Computed values

B7N5P2 (I-4m2), at 20 GPa by PET-OMat-S+D3(BJ) (machine-learned potential) → mean phonon thermal conductivity κph at a temperature of 300 K 224.5 W/(m K), 300 K lattice thermal conductivity (LTC) transverse to the c axis 279.3 W/(m K), directionally averaged lattice thermal conductivity at 300 K without isotope scattering 261.8 W/(m K)
AlNb2Mo2W (Cm, No. 8) by r2SCAN → calculated energy band gap 0.00 eV
SnPtO4 (I4_1md, No. 109) by r2SCAN → directional harmonic mean hole mass ⟨1/mh*⟩⁻¹ 2.095 mₑ
LaTiBN (P4/nmm) by MACE-MPA-0 (machine-learned potential) → formation energy per atom -0.86 eV atom⁻¹
PbGe (P6_3mc, No. 186) by HSE06 → average DOS within approximately ±0.2 eV of the Fermi level 0.062 states/eV per atom
AlBiS2 (P2/c, No. 13) by r2SCAN → lattice parameter a 8.439 Å, lattice constant b 3.528 Å, lattice parameter c 6.092 Å, volumetric mass density 5.660 g/cm³, ⟨dNN⟩ 2.505 Å, conventional unit-cell parameter β 103.9 degrees
manganese carbodiimide (MnCN2) (R-3m, No. 166) by r2SCAN → formation energy per atom -0.34 eV atom⁻¹
Na2TlInF6 (R3, No. 146), strained +4.5% in shear between [0001] and [11-20] by r2SCAN → elastic strain energy 1.300 meV atom⁻¹, shearing stress (τ) 0.573 GPa
Hg2Zn3S2Te3 (Imm2, No. 44), +2% axial strain in the [100] direction by Stillinger-Weber (force field) → V/N 26.8 A^3/atom
HfSn2 (Cmcm, No. 63), -2.25% equibiaxial strain in (001) by HISS → calculated energy band gap 0.00 eV
Pb4S2SeTe (P4mm), +4.5% uniaxial strain along [100] by HSE06 → V/N 30.3 A^3/atom
AsBi4P (Cm) by LDA → average DOS within approximately ±0.4 eV of the Fermi level 0.192 states/eV per atom
InAsS4 (I-4) by PET-MAD-S 1.6+D3(BJ) (machine-learned potential) → incompressibility 24 GPa
NaYRuH6 (F-43m, No. 216), -1.6% equibiaxial strain in (111) by PBEsol → lowest optical phonon frequency at Γ (imaginary shown as negative) 173.5 cm^-1, ⟨ε∞⟩ 5.591, n∞ (orientational average) 2.365, birefringence Δn (ne − no) -0.006
Ti3In (I4/mmm), +2% uniaxial strain along [001] by r2SCAN → average DOS within approximately ±0.2 eV of the Fermi level 0.801 states/eV per atom, Fermi-surface average of vF 2.773 10⁵ m/s, elastic strain energy 2.717 meV atom⁻¹, tension-positive uniaxial stress 2.627 GPa
GaSCl (P21/m) by LDA → V/N 22.2 A^3/atom